DFT results

- O-covered Mo(110) (0.50 ML, threefold sites, 2×1), O atom (in O4Ru; bonded to Ru, and to 2 Mo of the surface) of reacted RuO4 (split into O3Ru (on Mo) and O (on Mo)), coverage 0.89 per nm²: r2SCAN ΔSCF on r2SCAN+rVV10 geometries (remark: its lab check passed, but had no case like this; other products may be lower) O 1s BE (vs. E<sub>F</sub>, one-point calibration to experiment) 530.08 eV
- amorphous InGaZnO4 (cooled at 3 K/ps), In atom (neighbours O at 2.05, 2.15 and 2.33 Å; nearest metal Ga at 3.20 Å; 1.7 Å from the defect) with the most spin in its sphere at an O vacancy (charge +1; the missing O was bonded to 1 In, 1 Ga and 2 Zn; nearest metals In at 1.7 Å, Ga at 2.0 Å, Zn at 2.3 Å, Zn at 2.6 Å and Ga at 3.5 Å): r2SCAN (remark: not checked against measurements; a learned potential made the glass; this method's Ga and In couplings were 30 to 70% too small in two measured radicals; the isotropic part lacks core polarization; this form is never the stable one in HSE06) A<sub>iso</sub>(¹¹⁵In) 6299 MHz, principal ¹¹⁵In hyperfine coupling constant of least magnitude 6193 MHz, ¹¹⁵In A-tensor principal value (middle by absolute value) 6194 MHz, A<sub>max</sub>(¹¹⁵In) (hyperfine principal value of largest magnitude) 6510 MHz
- a-InGaZnO (In:Ga:Zn = 4:2:3), Zn atom (bonded to 4 O; 2.37 Å from the defect) at interstitial H (charge +1; as a hydroxyl; nearest metals Zn at 2.4 Å, In at 2.4 Å, In at 2.7 Å, In at 2.8 Å and In at 3.0 Å): r2SCAN (remark: such values missed their lab check; a learned potential made the glass) ⁶⁷Zn NMR quadrupolar coupling parameter C_Q 28.3 MHz, η<sub>Q</sub> 0.83
- HfZrO4 [Pc], N on O's site next to a vacancy of O, polar orthorhombic phase, Hf and Zr in alternate (001) planes, charge 0, spin 1/2, on the O site with 1 Hf and 2 Zr at a mean 2.11 Å and the O site with 2 Hf and 2 Zr at a mean 2.19 Å, about C1 symmetry, nucleus: Zr with 5 O at 2.04 to 2.26 Å and 1 N at 2.07 Å, 3.93 Å from the atom with the most spin: PBEsol on HSE06 geometries (remark: the isotropic part lacks core polarization) b(⁹¹Zr) (axial hf coupling, A∥ = a + 2b) -6.86 MHz